Compound & Space group & System & Functional & Remark & Result \\
\hline
pristine (010) facet of Pnma NiSi (smallest lattice constant b) & - & In atom (bonded to Ni of the surface) of reacted InCl3 (split into In (on Ni) and 3 × Cl (on Si)), surface coverage 0.89 nm⁻² & RPBE ΔSCF on r2SCAN+rVV10 geometries & its lab check passed, but had no case like this; the thin slab distorts; the surface is metastable, as it has a lower form; its calibration, in a metal, may not carry over; other products may be lower & indium 3d5/2 electron binding energy below the Fermi level after calibration against a single experimental peak 444.34 eV \\
loss of a neutral Co atom on electron ionization of gaseous Co(C$_2$H$_4$) to leave C$_2$H$_4$⁺ and 2 free electrons & - & - & ωB97M-V//ωB97X-D3(BJ) & not checked against measurements; unsure, as CCSD(T) disagrees; a ground state's spin is unsure; spin-contaminated & thermodynamic energy threshold E$_{thr}$ at 0 K 11.04 eV \\
β-silicon nitride & P6$_3$/m, hexagonal & nearest-neighbor $\mathrm{Mg_{Si}}$–$\mathrm{V_{N}}$ pair, 3-fold Si-coordinated N site, mean distance 1.73 Å, total magnetic moment 0 μB for q = -1 and 1 μB for q = -2 & hybrid DFT (HSE06) & such barriers missed their lab check, and real ones can be far lower & classical electron-capture energy barrier from the crossing of the configuration-coordinate curves, initial charge -1 0.05 eV; activation barrier for capture of an electron at charge -1, Marcus model 0.05 eV \\
surface reaction MoNF(ads) → MoF(ads) + N(ads) on the Mo/N termination of β-Mo$_2$N(001) & - & - & r2SCAN+rVV10//rev-vdW-DF2 & the same calculation in rev-vdW-DF2 missed its lab check; the surface itself rearranges & E$_a$ from the adsorbed reactant 1.08 eV \\
zirconium trialuminide & Pm$\bar{3}$m, cubic & random substitution of zirconium by aluminum, Zr-site fraction 23%, overall site fraction 5.8/100, no phonons, direction-averaged & r2SCAN + Kubo-Greenwood on PBEsol geometries & not checked against measurements & ρ$_0$ 61.2 μΩ-cm; residual resistivity per unit defect concentration 11 μΩ cm per % of sites \\
In-Ga-O in the amorphous phase (In:Ga at. ratio 1:1) & - & In atom (bonded to 6 O at 2.10 to 2.38 Å), quenched, defect-free, sample ID 3 & DFT (r2SCAN) & such values missed their lab check, which had only other elements; a learned potential made the glass & QCC C_Q for In-115 -190 MHz; EFG asymmetry parameter η 0.45 \\
conversion of CH$_3$C(O)OOH and SiH(OH)(SiH$_3$)$_2$ to CH$_3$COOH and SiH(OH)(SiH$_3$)(OSiH$_3$) in an aqueous medium & - & purely implicit solvation in pure water, undissociated molecules at 1 M & r2SCAN-D4/SMD//B3LYP-D4 & checked against only a few measurements & free-energy change ΔG from reactants to products at 25 °C -508.2 kJ mol⁻¹ \\
amorphous Al$_2$O$_3$ with 7.2 OH/nm² & - & reaction O-H* + MoO2Cl2 → O-MoO2Cl* + HCl at a full inhibitor layer of methanethiol (bound by MeSH + OH* → CH3S* + H2O; 4.5 per nm²), 1.11 nm² periodic slab model & r2SCAN+rVV10 & one patch of a glass that a learned potential made; the slab has a lower form & r‡(H–Cl) for the reacting atoms 1.60 angstrom; r‡(Mo–O) for the reacting atoms 1.95 angstrom; r‡(O–H) for the reacting atoms 1.16 angstrom; r‡(Mo–Cl) for the reacting atoms 3.21 angstrom \\
solid Zr(C6H8B)(C7H7) (C6H8B has SMILES CB1C=C[CH-]C=C1, C7H7 has SMILES C1=CC=C[CH-]C=C1) & - & molecular solid, SG Pbca, 8 f.u./cell & rev-vdW-DF2 & this method missed its lab check on differences between like compounds; this functional's sublimation energies depend on the pseudopotentials & electronic sublimation energy (no vibrational corrections) 115.2 kJ mol⁻¹; enthalpy of sublimation at 298 K, estimated as the static sublimation energy minus 2RT 110.2 kJ mol⁻¹; rigid-molecule static sublimation energy (in-crystal molecular geometry) 117.7 kJ mol⁻¹; ΔE$_{intra}$ (crystal conformation → relaxed gas-phase conformation) -2.5 kJ mol⁻¹ \\
gas-phase dissociative electron attachment e⁻ + Te(SiMe3)Cl → TeCl⁻ + SiMe3 & - & - & CCSD(T)//ωB97X-D3(BJ) & not checked against measurements & thermodynamic energy threshold E$_{thr}$ at 0 K 0.52 eV \\
amorphous In2O3 & - & O atom (bonded to 3 In; to 4 In without the defect; 3.29 Å from the defect) at an O vacancy (charge +2; the missing O was bonded to 3 In; nearest metals In at 2.1 Å, In at 2.5 Å, In at 3.3 Å, In at 3.4 Å and In at 3.5 Å) & HSE06 on r2SCAN geometries & such values missed their lab check; a learned potential made the glass; includes a lasting rearrangement of the glass & ¹⁷O QCC (C_Q) -4.70 MHz \\
the gas-phase dissociation BBrI2 → BBrI + I & - & - & r2SCAN-D4//ωB97X-D3(BJ) & not checked against measurements & dissociation energy at 0 K 3.22 eV \\